Calculated properties

* Ti2HfC3 [Immm]: r2SCAN DOS(E_F) (with SOC) 0.13 per eV per atom, cohesive energy per atom with spin-orbit coupling (SOC) 7.33 eV/atom
* Y3NiB7 [Cmcm]: r2SCAN V_zz(Ni) -2.25 ×10²¹ V/m², nickel electric field gradient (EFG) asymmetry parameter 0.49, absolute value of the nuclear quadrupole coupling constant of nickel 8.81 MHz, maximum nickel nuclear quadrupole resonance (NQR) frequency 4.58 MHz
* La2In3Si2 [C2/m]: r2SCAN formation energy -0.58 eV/atom
* SnInNb6 [Pm-3]: r2SCAN average net Bader charge per Nb atom 0.29 e, average net Bader charge per In atom -0.79 e, average net Bader charge per Sn atom -0.98 e
* ScCuCsF6 [Imma]: r2SCAN electron effective mass m* 18.00 m_0
* C5H4N4S [Ibam]: r2SCAN+rVV10 2p-projected electron count per C site in the occupied bands 2.4, occupied C 2p band centre relative to the VBM -5.84 eV, 1s-projected electron count per H site in the occupied bands 0.6, occupied H 1s band centre relative to the VBM -7.53 eV, 2p-projected electron count per N site in the occupied bands 3.4, occupied N 2p band centre relative to the VBM -5.43 eV
* CrU3Sb5 [P6_3/mcm]: r2SCAN average Bader volume of U 22.8 Å³, average Bader volume of Cr 13.3 Å³, average Bader volume of Sb 29.7 Å³
* Sr4Sn2N [I41/amd]: r2SCAN tin site moment 0.08 μ_B
* Au6Ag2Pd3 [C2/m]: r2SCAN stiffness matrix element C11 208 GPa, stiffness matrix element C12 134 GPa, stiffness matrix element C13 118 GPa, stiffness matrix element C22 184 GPa, stiffness matrix element C23 138 GPa, stiffness matrix element C33 202 GPa
* NiZnHgF6 [P-31c]: r2SCAN+U Pugh's ratio B/G 3.90, longitudinal sound velocity 4.41 km/s, shear-wave speed c_s 1.93 km/s, average sound velocity 2.18 km/s, Debye temperature (Θ_D) 275 K, κ_min 0.83 W m-1 K-1
* Sc6Ge2Te3S [C2/m]: r2SCAN K_0 76 GPa
* GaZn2BaP [I4mm]: r2SCAN Ga–P nearest-neighbor distance 2.46 angstrom, Zn–Ga nearest-neighbor distance 2.54 angstrom, Ba–P nearest-neighbor distance 3.38 angstrom